3C-SiC [F-43m], Rh on Si's site, 3C polytype, charge 0, spin 1/2, about C3v symmetry by PBEsol on HSE06 geometries => net unpaired spin on all carbon atoms combined 0.39 electrons, net unpaired spin on all rhodium atoms combined 0.13 electrons, net unpaired spin on all silicon atoms combined 0.48 electrons